According to rev-vdW-DF2, In2Se2S3 (C2/m, No. 12) (remark: doubtful: the cell and its end members may not have kept one structure) has an energy of mixing from In2Se5 and In2S5 in the C2/m structure of -8.258 meV/atom.